DFT results

[r2SCAN+rVV10] Ba3GeBr2 in Immm: width of the spectral range with hyperbolic behavior = 0.00 eV, chroma = 4, perceptual lightness L* = 57, color coordinate a* = -4, b* = 1, flat-surface absorptance averaged over the solar spectrum = 73 %